DFT results

* Ca2OPbSr (P4/mmm): PBEsol (remark: doubtful: the cell and its end members may not have kept one structure) mixing energy relative to Sr3PbO and Ca3PbO in the Pm-3m structure 21.59 meV/atom
* CaOPbSr2 (P4/mmm): LAK (remark: doubtful: the cell and its end members may not have kept one structure) mixing energy relative to Sr3PbO and Ca3PbO in the Pm-3m structure 20.85 meV/atom